{"formula": "Pb3Sn3S2Se4", "sg": "P-3m1, #164", "xc": "DFT-r2SCAN", "cell length a [Å]": 4.262, "lattice constant c [Å]": 20.91, "mass per unit volume [g cm⁻³]": 6.854, "avg. NN distance r_NN [Å]": 3.000}
{"formula": "lanthanum nickel oxide (LaNiO4)", "sg": "P-1, #2", "case": "uniaxial strain ∥ [001]: +2%, transverse dimensions constant", "xc": "HISS", "magnetization M [μB per atom]": 0.17}
{"formula": "CsRbCdBe2O4", "sg": "Cm, #8", "xc": "AM05", "calculated minimum direct band gap [eV]": 2.438}
{"formula": "Ta2MoPd intermetallic", "sg": "Fm-3m, #225", "xc": "DFT-PBEsol", "formation energy per atom [eV per atom]": -0.13}